DFT results

Formula, Symmetry, Case, Theory, Result
Ti2Ni, Fd-3m, -, HSE06, density of states within about 0.4 eV of the Fermi energy 0.444 states/eV per atom
Sc8CN3S3, No. 166, "neutral C-on-N antisite defect, 60-atom cell", HSE06, density of states within about 0.4 eV of the Fermi energy 0.260 states/eV per atom
Ru2IrCo, P-6m2, "Pt substituting for Co, 25% Pt", LDA, density of states within about 0.4 eV of the Fermi energy 1.121 states/eV per atom; spin polarisation in the vicinity of the Fermi level 0.88 %; highest spin moment of any atom 0.712 μB
iridium silicide (Ir2Si), No. 62, "Cu incorporated on the Si sublattice, 1 in 8", r²SCAN, density of states within about 0.4 eV of the Fermi energy 0.493 states/eV per atom
niobium tungsten molybdenum sulfide (NbW2MoS8), No. 44, "neutral Mo-on-W antisite defect, 24-atom cell", HSE06+D3(BJ), density of states within about 0.4 eV of the Fermi energy 0.206 states/eV per atom
Sr-Pt-Ag compound Sr5PtAg2, No. 2, -, LDA, density of states within about 0.4 eV of the Fermi energy 0.561 states/eV per atom
tin silicide (Sn3Si7), No. 44, "Bi incorporated on the Si sublattice (site 1 of 7), 1 in 21", HISS, density of states within about 0.4 eV of the Fermi energy 0.122 states/eV per atom
TiNbWAl9, Cm, "Ta substituting for Nb, 1 in 5", OFR2, density of states within about 0.4 eV of the Fermi energy 0.255 states/eV per atom
hafnium tantalum niobium carbide (Hf2Ta3Nb2C7), No. 107, "B incorporated on the C sublattice (site 6 of 7), 14.3% B", PBEsol, density of states within about 0.4 eV of the Fermi energy 0.315 states/eV per atom
Y3NiIn5, P31m, "neutral In vacancy (12-fold site), 27-atom cell", LDA, density of states within about 0.4 eV of the Fermi energy 0.487 states/eV per atom
hafnium zirconium nitride (HfZr5N6), No. 187, -, vdW-DF-C09, density of states within about 0.4 eV of the Fermi energy 0.258 states/eV per atom
zirconium niobium gallium carbide (Zr3NbGa2C2), No. 156, -, OFR2, density of states within about 0.4 eV of the Fermi energy 0.370 states/eV per atom
LaIr2GeP, No. 129, "neutral P-on-Ir antisite defect (4-fold site), 30-atom cell", HSE06, density of states within about 0.4 eV of the Fermi energy 0.351 states/eV per atom
lanthanum ruthenium lead silicide (LaRuPbSi), No. 11, -, SG4, density of states within about 0.4 eV of the Fermi energy 0.463 states/eV per atom
calcium lanthanum selenide (Ca2LaSe3), No. 164, -, PBEsol, density of states within about 0.4 eV of the Fermi energy 0.289 states/eV per atom
VRh3, Pm-3m, "Sb substituting for V, 1 in 8", r²SCAN, density of states within about 0.4 eV of the Fermi energy 0.680 states/eV per atom